Calculated properties

ordered AlP0.75As0.25 [#8], neutral As interstitial, 48-atom cell, from the pure elements by DFT-PBE → formation energy 3.48 eV
AlTi4C2As [#187], neutral vacant Al site, 32-atom cell, from the pure elements by DFT (r2SCAN) → formation energy 2.95 eV
ordered InP0.5Sb0.5 [#156], neutral Sb-on-In antisite (next to 1 P and 3 Sb), 36-atom cell, from the pure elements by DFT (r2SCAN) (remark: doubtful) → formation energy 1.74 eV
ordered Ge1.5Si1.5N4 [#159], neutral Ge interstitial, 28-atom cell, from the pure elements by DFT-PBEsol → formation energy 4.02 eV
GaAl3As3Bi [#160], neutral vacant Al site (next to 1 As and 3 Bi), 32-atom cell, from the pure elements by DFT-PBEsol → formation energy 0.76 eV
half-Heusler PdYSb [#216], neutral Pd interstitial, 24-atom cell, from the pure elements by LAK (remark: doubtful: it includes the strain energy of another functional's geometry) → formation energy 0.68 eV
Ti2CuAl [P4/mmm], neutral Cu-on-Al antisite, 32-atom cell, from the pure elements by PET-OMat-S (machine-learned potential) → formation energy 0.77 eV
Sn2SSeTe2 [P3m1], neutral Te vacancy (site 1 of 2), 24-atom cell, from the pure elements by SCAN (remark: doubtful: it includes the strain energy of another functional's geometry) → formation energy 0.32 eV
ordered Cd0.25Zn0.75S [#215], neutral Zn-on-Cd antisite, 32-atom cell, from the pure elements by DFT (LDA) (remark: doubtful: it includes the strain energy of another functional's geometry) → formation energy -0.10 eV
Ag3LiO2 [#72], neutral vacant O site, 24-atom cell, from the pure elements by DFT-PBEsol (remark: doubtful: it includes the strain energy of another functional's geometry) → formation energy 2.06 eV
ordered Ga0.5Al0.5As [#8], neutral vacant As site (site 6 of 8), 32-atom cell, from the pure elements by DFT-PBEsol → formation energy 3.33 eV
Al4CuRu [#166], neutral vacant Al site (10-fold site), 24-atom cell, from the pure elements by DFT (r2SCAN) → formation energy 2.60 eV
niobium(IV) oxide (NbO2) [#88], neutral vacant Nb site, 24-atom cell, Nb-rich by DFT-PBEsol → formation energy 2.95 eV
wurtzite magnesium monoxide [#186], neutral Cu at an interstitial site, 48-atom cell, O-rich by DFT-PBEsol (remark: doubtful: it includes the strain energy of another functional's geometry) → formation energy 5.07 eV
HfZr2S6, neutral Zr vacancy in a sheet, 27-atom cell, from the pure elements by DFT (r2SCAN) (remark: doubtful: it includes the strain energy of another functional's geometry) → formation energy 7.86 eV
ZnMgGe2O6 [#146], neutral vacant Mg site, 40-atom cell, from the pure elements by PBEsol+D3(BJ) (remark: doubtful: it includes the strain energy of another functional's geometry) → formation energy 9.63 eV
Si6Ge5Sn [#1], neutral vacant Si site (site 4 of 6), 24-atom cell, from the pure elements by WC (remark: doubtful: it includes the strain energy of another functional's geometry) → formation energy 1.74 eV
GaAl3AsSb3 [R3m], neutral As vacancy, 32-atom cell, from the pure elements by DFT-PBE → formation energy 3.32 eV
ordered Ta1.5Nb0.5O5 [#6], neutral vacant O site (site 3 of 10), 28-atom cell, from the pure elements by DFT (LDA) → formation energy 6.31 eV
ordered Sn0.5Si0.5O2 [#65], neutral vacant O site (next to 1 Si and 2 Sn), under +1% of biaxial strain in the (001) plane ({001} on the underlying tetragonal axes), 24-atom cell, from the pure elements by RPBE (remark: doubtful: it includes the strain energy of another functional's geometry) → formation energy 2.72 eV
AlGa5N6 [#156], neutral Cu at an interstitial site, 48-atom cell, from the pure elements by PW91 (remark: doubtful: it includes the strain energy of another functional's geometry) → formation energy 6.47 eV
InAs [Imm2], neutral As vacancy, under +2.25% of biaxial strain in the (110) plane, 32-atom cell, As-rich by DFT-PBE → formation energy 2.38 eV
ZnCaPI [#160], neutral Ca-on-Zn antisite, 28-atom cell, from the pure elements by DFT-PBE → formation energy -2.26 eV
In2Ga3AlAs6 [Pm], neutral In vacancy (site 1 of 2), 24-atom cell, from the pure elements by MACE-MPA-0 (machine-learned potential) → formation energy 2.10 eV